First-principles data

Compound; Space group; Functional; Elastic shear modulus [GPa]; E-modulus [GPa]
Al4Sc4O11; No. 1; r²SCAN; 121; 304
CsAlSe2O8; No. 147; r²SCAN; 25; 59